1. CdGe₀.₇₅Si₀.₂₅As₂ (I4̄2d, No. 122), random substitutional alloy: HSE06 hybrid DFT theoretical band gap 0.75 eV